Simulation summary

Within LDA, a neutral Si vacancy in CaZnSi [P6_3/mmc] (24-atom cell) is found to have a density of electronic states g(E) within roughly 0.4 eV on either side of the Fermi level of 0.347 states/eV per atom. A neutral Co antisite on the Ni site (next to 8 Al, 2 Co and 4 Rh) in Rh3CoNi3Al7 [P1] (28-atom cell) was studied in r²SCAN-L, where its density of electronic states g(E) within roughly 0.4 eV on either side of the Fermi level equals 0.480 states/eV per atom. Pt3Ag5 [Cmmm] was studied in r2SCAN, where its density of electronic states g(E) within roughly 0.4 eV on either side of the Fermi level equals 0.450 states/eV per atom, its shear modulus (VRH average) equals 38.75 GPa, its Hill Young's modulus EH equals 107.1 GPa, its Hill-averaged Poisson ratio equals 0.382, its vL (polycrystal) equals 3.775 km/s and its speed of sound (shear waves, polycrystal) equals 1.650 km/s. Within r²SCAN+rVV10+SOC, a neutral Se vacancy (next to 3 Hf) in HfTaS2Se2 [P3m1] (24-atom cell) is found to have a density of electronic states g(E) within roughly 0.4 eV on either side of the Fermi level of 0.478 states/eV per atom.